Computed values

Task: estimate the r2SCAN meta-GGA result for ZrMn6Ga6 (Amm2).
Answer: formation energy -0.2 eV per atom